First-principles data

When F diffusion along the Σ11 (113)[1-10] symmetric tilt grain boundary in bcc W is calculated with r2SCAN meta-GGA (remark: this method missed its lab check), the migration barrier of the interstitial F (along [1-10]) is 0.67 eV and the migration barrier of the interstitial F (along [33-2]) is 3.55 eV.